First-principles data

According to RPBE on r2SCAN geometries, vacancy-mediated migration of Pt in VN (vanadium nitride) in P-6m2 (on the N sublattice, in a pair with one N vacancy) (remark: not checked against measurements; an upper bound; activation energies built on it missed their lab check) has a 3D migration barrier of 3.46 eV and a highest transition-state energy among the impurity hops, referenced to the ground-state impurity–vacancy complex of 1.32 eV.